Calculated properties

According to MACE-MPA-0 (machine-learned potential), intermetallic YGa2 (space group #191) (uniaxial strain ∥ [0001]: +3%) has an energy relative to the unstrained cell of 3.981 meV/atom and a uniaxial stress, positive in tension of 2.141 GPa.